DFT results

Crystal, Case, Functional, Remark, (+1/0) charge transition level above the VBM of amorphous HfO2 [eV], "Trap depth below the conduction band of amorphous HfO2, +1/0 transition [eV]", (+1/0) charge transition level above the VBM of amorphous Al2O3 [eV], "Trap depth below the conduction band of amorphous Al2O3, +1/0 transition [eV]", (0/-1) charge transition level above the VBM of amorphous HfO2 [eV], "Trap depth below the conduction band of amorphous HfO2, 0/-1 transition [eV]"
Hf_Al point defect close to the interface of amorphous HfO2 on amorphous Al2O3, "distance to interface 1 = 0.4 Å, in a-Al2O3, O coordination number 5", DFT-HSE06, one site in one model; not converged with the cell's size; this method missed its lab check, 4.45, 1.10, 4.59, 0.85, 4.51, 1.05